Task: estimate the PET-MAD-S 1.6 (machine-learned potential) result for AsCu₄P₃Ra₂ (Amm2, orthorhombic).
Answer: cell volume per atom 21.0 A^3/atom

Task: estimate the PET-OMat-S (machine-learned potential) result for La2Pt2SbP (P3m1).
Answer: C44 31.45 GPa, Poisson's ratio (Hill) 0.352, isotropic aggregate V_P 3.728 km/s, polycrystalline shear wave velocity 1.780 km/s and Debye temperature derived from elastic moduli 207.8 K